With rVV10, we obtain for In6S2Se2Te5 (#12) a density of states N(E) averaged over approximately EF ± 0.4 eV of 0.282 states/eV per atom.
With r2SCAN meta-GGA, we obtain for In5AlN5As (#156) a density of states N(E) averaged over approximately EF ± 0.4 eV of 0.099 states/eV per atom.
Calculations on Ni4In5Sn3 (#215) with HSE06 hybrid DFT yield a density of states N(E) averaged over approximately EF ± 0.4 eV of 0.268 states/eV per atom and a highest zone-center phonon frequency of the computed cell of 196.7 1/cm.
Calculations on Ti3V3C2N4 (#156) with r2SCAN+SOC yield a density of states N(E) averaged over approximately EF ± 0.4 eV of 0.465 states/eV per atom.
Calculations on NaLi2Se9 (Imm2) with DFT (PBEsol) yield a density of states N(E) averaged over approximately EF ± 0.4 eV of 0.263 states/eV per atom.
With DFT (PBEsol), we obtain for Y2GaP (C2/m) a density of states N(E) averaged over approximately EF ± 0.4 eV of 0.491 states/eV per atom and a highest zone-center phonon frequency of the computed cell of 309.5 1/cm.
With HISS, we obtain for Co3NiSi8 (#221) (+1.5% equibiaxial strain in (110)) a density of states N(E) averaged over approximately EF ± 0.4 eV of 0.237 states/eV per atom, a strain energy Es of 4.172 meV per atom and a mean in-plane normal stress in the tension-positive convention of 3.917 GPa.
Calculations on Mn6Ga2SnSi3 (Cmmm) with vdW-DF-cx yield a density of states N(E) averaged over approximately EF ± 0.4 eV of 0.842 states/eV per atom, a spin polarization near the Fermi level of -49.19 % and a largest single-site spin moment (m_max) of 1.778 μB.